Calculated properties

Task: estimate the r2SCAN+U result for RbMnF₄ in P4/mmm.
Answer: largest atomic moment 3.26 μB, magnetisation 0.00 T and lead of parallel spins over the best other order -7 meV per magnetic atom
Experiment gives RbMnF4 (phase not stated) an ordered moment of 2.47 μB (for Mn, 1.5 K, neutron powder diffraction).

Task: estimate the DFT-r2SCAN result for SrFe₄Al₈ in I4/mmm.
Answer: largest atomic moment 2.24 μB, magnetisation 0.48 T, size of the spin polarisation at Fermi level 45 % and lead of parallel spins over the best other order 14.3 meV per magnetic atom

Q: What does DFT-r2SCAN give for Fe2VO4 in Pmma (remark: the magnetic order is undecided)?
A: The largest atomic moment is 3.59 μB, the magnetisation is 0.00 T, the size of the spin polarisation at Fermi level is 0.0 % and the lead of parallel spins over the best other order is -181 meV per magnetic atom.
Experimentally, Fe2VO4 (spinel, Fd-3m) has a saturation moment per atom of 0.103 μB.

Task: estimate the DFT-r2SCAN result for Ca₂FeIrO₆ in P2₁/c.
Answer: largest atomic moment 3.74 μB and size of the spin polarisation at Fermi level 0.0 %